{"formula": "C14 Laves phase KPb2", "xc": "r²SCAN", "width of the hyperbolic region [eV]": 0.00, "avg. Im ε_inter for λ from 800 to 2500 nm": 41}
{"formula": "Mg3RhIn", "sg": "C2/m, monoclinic", "xc": "r²SCAN", "width of the hyperbolic region [eV]": 0.00, "avg. Im ε_inter for λ from 800 to 2500 nm": 37}